First-principles data

With r2SCAN, we obtain for HfZrTi2O8 (P2) a mean distance from Zr to its 8 nearest neighbours of 2.217 Å and a mean distance from Hf to its 8 nearest neighbours of 2.200 Å.